{"compound": "MgCdS2", "space_group": "P3m1", "system": "+2% biaxial strain in the (10-10) plane, other dimensions held", "method": "DFT-PBEsol", "hole mass (harmonic mean over directions) [m_e]": 0.500, "energy relative to the unstrained cell [meV/atom]": 7.202, "mean in-plane stress, positive in tension [GPa]": 2.413}
{"compound": "Ni9Nb4Ti2", "space_group": "C2/m", "method": "DFT-PBEsol", "bulk modulus [GPa]": 199}
{"compound": "Al3TeSe2", "space_group": "C2/m", "method": "TASK", "calculated smallest direct gap [eV]": 2.922}
{"compound": "AlGa3Au2Ca2", "space_group": "Cm", "system": "under an applied pressure of 4 GPa", "method": "DFT (r2SCAN)", "longest distance from Au to its first shell of neighbours [Å]": 3.083, "change in volume [%]": -4.557}
{"compound": "Na3Mn2BiO6", "space_group": "C2/m", "system": "at 15 GPa", "method": "r2SCAN-L", "calculated smallest direct gap [eV]": 1.187}
{"compound": "FeS2I", "space_group": "C2/m", "method": "DFT-PBEsol", "density of states within about 0.4 eV of the Fermi level [states/eV per atom]": 0.831, "largest spin moment on one atom [μB]": 0.415}
{"compound": "Al5Co4Ta", "space_group": "P4/mmm", "system": "biaxial ε∥ = -0.5%, (001) plane", "method": "DFT (r2SCAN)", "strain normal to the (001) plane [%]": 0.417}
{"compound": "Sn2InPd3", "space_group": "P6/mmm", "system": "P6/mmm-ordered, unlike-pair fraction 60%", "method": "DFT (r2SCAN)", "volume [Å³ per atom]": 20.5}
{"compound": "Ti5Cu6Al", "space_group": "Immm", "method": "EAM (force field)", "remark": "doubtful: it relaxed to a cell whose proportions differ from the given one's by over 8%", "volume [Å³ per atom]": 14.7}
{"compound": "C6Br3Cl3", "space_group": "C2/c", "method": "r2SCAN+D3(BJ)", "mean electron effective mass [electron masses]": 0.65}
{"compound": "AuNiSr2", "space_group": "P63/mmc", "method": "r2SCAN+rVV10", "density of states within about 0.2 eV of the Fermi level [states/eV per atom]": 0.727}
{"compound": "Ni3Tl2SeS", "space_group": "R3m", "system": "on the lattice of Pd3Tl2SeS", "method": "DFT-PBEsol", "density of states within about 0.2 eV of the Fermi level [states/eV per atom]": 0.879, "shear modulus (Hill average) [GPa]": 8.18, "Young's modulus (Hill average) [GPa]": 21.94, "elastic constant C11 [GPa]": 33.82, "elastic constant C12 [GPa]": 24.60, "elastic constant C13 [GPa]": 13.44}